Simulation summary

- silicon segregated at the Rh(111)∥TiN(001) coincidence interface, most stable site, one solute atom per 1.00 nm², matched at 16:11 surface cells, rotated by 4.3°, TiN strained by 2.4% and -0.8%: r²SCAN (remark: an idealized interface, with no sites tried inside the TiN) minimum Si-Rh distance from the solute 2.43 angstrom, minimum Si-Ti distance from the solute 2.88 angstrom, minimum Si-N distance from the solute 3.25 angstrom, Bader charge of the Si solute 0.64 e, Voronoi volume of the Si solute 13.3 Å³